Calculated properties

MgAl$_{2}$Se$_{4}$ (P$\bar{4}$2m, tetragonal) / r²SCAN+rVV10 / minimum aluminum–selenium bond distance d$_{min}$: 2.41 Å / minimum magnesium–selenium bond distance d$_{min}$: 2.55 Å
SrIr$_{2}$Zn$_{2}$ (I4/mmm, tetragonal), 193Ir Mössbauer spectrum / r2SCAN / δ(Ir) relative to metallic Ir: 1.70 mm/s
FeCo$_{2}$ (P4/mmm, tetragonal) / r2SCAN / average Fe Bader charge: 0.26 e / average Co Bader charge: -0.13 e
KMnZrSe$_{3}$ (Cmcm, orthorhombic) / r²SCAN+rVV10 / normalized first moment of the occupied Se 4p projected density of states about E$_{F}$: -3.84 eV
NiPd$_{5}$Au$_{2}$ (Pbam, orthorhombic) / r2SCAN / ρλ along the worst axis: 17.6 ×10⁻¹⁶ Ω m² / transport spin polarization: 36 %
Nb$_{12}$MoSn$_{3}$ (Pmmm, orthorhombic) / r2SCAN / avg. Bader vol. (Nb): 17.2 Å^3 / avg. Bader vol. (Mo): 20.2 Å^3 / avg. Bader vol. (Sn): 22.5 Å^3
PdSi$_{3}$P$_{2}$ (P1, triclinic) / r2SCAN / minimum silicon–phosphorus bond distance d$_{min}$: 2.24 Å / shortest Si–Si distance: 2.36 Å / minimum palladium–silicon bond distance d$_{min}$: 2.37 Å
Na$_{6}$Hf$_{2}$O$_{7}$ (P$\bar{1}$, triclinic) / r2SCAN / elastic tensor component C$_{11}$: 184 GPa / elastic tensor component C$_{12}$: 52.9 GPa / elastic tensor component C$_{13}$: 34.4 GPa / elastic tensor component C$_{22}$: 193 GPa / elastic tensor component C$_{23}$: 37.0 GPa / elastic tensor component C$_{33}$: 153 GPa
Y$_{2}$Mo$_{2}$Si$_{2}$C (C2/m, monoclinic) / r2SCAN / unscreened intraband plasma energy: 2.40 eV / lowest bare plasma energy over all polarisations: 2.06 eV / energy of the lowest plasmon mode: 17.67 eV / percentage of solar radiation absorbed by an opaque slab: 48 % / visible light transmittance of a 10 nm film: 23 % / spectral extent of optical hyperbolicity: 0.00 eV
Sb$_{2}$Po$_{2}$S (R$\bar{3}$m, rhombohedral) / r²SCAN+rVV10 / Sb 5s electron count per atom (filled states): 1.9 / normalized first moment of the occupied Sb 5s projected density of states about E$_{F}$: -8.80 eV / Sb 5p electron count per atom (filled states): 2.7 / Po 6p electron count per atom (filled states): 4.1 / normalized first moment of the occupied Po 6p projected density of states about E$_{F}$: -2.69 eV / S 3p electron count per atom (filled states): 4.6
MgMoFe$_{4}$ (F$\bar{4}$3m, cubic) / r2SCAN / bulk elastic modulus: 138 GPa
Pd$_{8}$Si$_{2}$S (C2/m, monoclinic) / r2SCAN / real part ε$_{1}$ of the complex permittivity for 633 nm light: -1.5 / imaginary part of the dielectric function at 633 nm: 20
barium zirconium selenide (C222$_{1}$, orthorhombic) / r²SCAN+rVV10 / cell volume per atom: 28.3 Å3/atom
Ti$_{2}$NbGa (P4/mmm, tetragonal) / r2SCAN / D(E$_{F}$): 1.08 per eV per atom
CaYAu6 (C2/m) / r2SCAN / D(E$_{F}$): 0.35 per eV per atom
Tb$_{5}$Si$_{3}$C (P6$_{3}$/mcm, hexagonal) / r2SCAN / E$_{f}$: -0.71 eV atom⁻¹